Q: What does DFT (r2SCAN) give for NbFe2Pd (P4/mmm)?
A: The local magnetic moment on Nb is -0.94 μ_B, the local magnetic moment on Fe is 2.28 μ_B and the local magnetic moment on Pd is -0.10 μ_B.